BiSbTe3 (space group P2/m), molybdenum substitutional on bismuth, alloy with ordered site occupancies by r2SCAN+rVV10 -> minimum Mo–Te interatomic distance in charge state 0 2.82 Å, magnitude of the Mo displacement from its lattice site for defect charge 0 0.25 Å